First-principles data

Ga2InSe2Te [P3m1], substitutional S on the Te site (S_{Te}) (site 2 of 2), 1/8 substitution by TM (remark: doubtful: it includes the strain energy of another functional's geometry) => substitutional energy -0.64 eV
BaSr2Cu [R3m], Na substituting for Sr (site 1 of 2), 1 in 14 by WC (remark: doubtful: it includes the strain energy of another functional's geometry) => substitutional energy 0.39 eV